hexagonal AgCNS [P63mc]; DFT-PBEsol; formation enthalpy: 0.26 eV atom⁻¹ [measured: AgCNS (thiocyanate, C2/c): formation enthalpy 21 kcal/mol (298 K)]
orthorhombic As2In7N2P3 [Imm2]; PET-OMat-S (machine-learned potential); formation enthalpy: -0.04 eV atom⁻¹
tetragonal Br10CdCs6Zn [I-42m]; PBE+D3 (remark: doubtful: it includes the strain energy of another functional's geometry); formation enthalpy: -1.87 eV atom⁻¹
Cs2SnGeCl6 [P4/mmm]; WC (remark: doubtful: it includes the strain energy of another functional's geometry); formation enthalpy: -1.59 eV atom⁻¹
AgCuCl2 [P-4m2]; r²SCAN+D3(BJ) (remark: doubtful: it includes the strain energy of another functional's geometry); formation enthalpy: -0.45 eV atom⁻¹
tetragonal AgLi3 [I4/mmm]; PBE+D3(BJ); formation enthalpy: -0.16 eV atom⁻¹
Ba3SrSn2O8 [Amm2]; DFT-PBE (remark: doubtful: it includes the strain energy of another functional's geometry); formation enthalpy: -2.32 eV atom⁻¹
hexagonal P2S3Ti3 [P-62m]; DFT-r2SCAN (remark: doubtful: it includes the strain energy of another functional's geometry); formation enthalpy: -1.02 eV atom⁻¹
orthorhombic K2O2Pd [Immm]; MACE-MPA-0 (machine-learned potential); formation enthalpy: -1.12 eV atom⁻¹
Bi2InSbTe6 [R3m]; PBE+D3(BJ); formation enthalpy: -0.20 eV atom⁻¹
rhombohedral Cu4GeO12SiSn2 [R3]; r²SCAN+rVV10; formation enthalpy: -1.47 eV atom⁻¹
monoclinic Ge3N8Si2Sn [Pm]; DFT (LDA) (remark: doubtful: it includes the strain energy of another functional's geometry); formation enthalpy: -0.58 eV atom⁻¹